DFT results

1. CdTe [F-43m], Li interstitial at the (111) ISF, q = +1: PBEsol on r²SCAN geometries (remark: not checked against measurements) minimum segregation energy over sites in the planar fault, for the side of the polar fault on which the defect has the lower energy, negative if bound to the fault 0.088 eV, dopant segregation energy at the most favorable site near the fault, taken from the side of the polar fault with the lower dopant energy, negative values meaning segregation is favored 0.005 eV
2. Mo2C [Pbcn], Ru atom occupying a C lattice site, element-rich limits at μ_i = μ_i(pure element) or where a vacancy formation energy reaches zero, other compounds neglected: optB86b-vdW on r²SCAN geometries (remark: not checked against measurements) E_sol(Ru), Mo-rich, μ_Ru = E_bulk(Ru) 4.58 eV, E_sol(Ru), C-rich, μ_Ru = E_bulk(Ru) 5.14 eV
3. amorphous InGaZnO_x (In/Ga/Zn molar ratio 4/1/1), O atom (bonded to 3 In and 1 Ga; 2.93 Å from the defect) at an O vacancy holding one H (charge +1; as H on metal; the missing O was bonded to 3 In and 1 Zn; nearest metals In at 2.0 Å, In at 2.2 Å, Zn at 2.3 Å, In at 2.4 Å and Zn at 3.2 Å): HSE06 on r²SCAN geometries (remark: such values missed their lab check; a learned potential made the glass) NQCC C_Q for ¹⁷O -3.10 MHz
4. dissociation of adsorbed SiF4 into adsorbed SiF3 and F on W(110): rev-vdW-DF2 (remark: DFT didn't follow the whole path) fluorine-silicon distance in the activated complex (bond being broken) 1.62 Å, abs(ν_imag) at the TS, rigid slab 81 1/cm, net adsorbate charge at the transition state from Bader analysis -0.35 e, ΔZPE‡ (forward) -0.03 eV
5. amorphous InGaZnO4, O atom (bonded to 3 Ga; 2.98 Å from the defect) at interstitial H (charge -1; as a hydroxyl; nearest metals Ga at 2.4 Å, Ga at 2.5 Å, Zn at 2.8 Å, Ga at 2.9 Å and Ga at 3.1 Å): r2SCAN meta-GGA (remark: not checked against measurements; a learned potential made the glass; metals trap two of the electrons, and in HSE06 such forms are almost never as stable as charge +1; without the cell's charged background, about 0.2 eV higher per unit of positive charge; with the core hole its sign may differ) initial-state oxygen 1s core-electron binding energy minus its mean value in the film without defects 0.22 eV, initial-state oxygen 1s core-electron binding energy minus that of the same atom without the defect 0.09 eV
6. B4C [Cm], interstitial Si: r²SCAN with HSE06 band edges (remark: a lower state may be missing; the guest may have taken a host atom's site; the host's gap may be too narrow) (0/-) acceptor level above the valence band 2.21 eV, (0/-) acceptor level below the conduction band 1.58 eV, (-/2-) double acceptor level above the valence band 2.83 eV, (-/2-) double acceptor level below the conduction band 0.97 eV
7. OH-terminated amorphous HfO2 (6.7 OH nm⁻²), isopropanol adsorbed, supercell area of 1.19 nm²: rev-vdW-DF2//r²SCAN+rVV10 (remark: not checked against measurements; one patch of a glass that a learned potential made) molecular adsorption energy (negative if bound) -1.05 eV
8. amorphous InGaZnO_x (In/Ga/Zn molar ratio 10/1/1), Ga atom (bonded to 6 O; 3.67 Å from the defect) at an O vacancy holding one H (charge +1; as H on metal; the missing O was bonded to 4 In; nearest metals In at 2.0 Å, In at 2.3 Å, In at 2.6 Å, In at 2.7 Å and Ga at 3.4 Å): r2SCAN meta-GGA (remark: not checked against measurements; a learned potential made the glass; without the cell's charged background, about 0.2 eV higher per unit of positive charge; with the core hole its sign may differ) initial-state gallium 1s core-electron binding energy minus its mean value in the film without defects 0.07 eV, initial-state gallium 1s core-electron binding energy minus that of the same atom without the defect 0.17 eV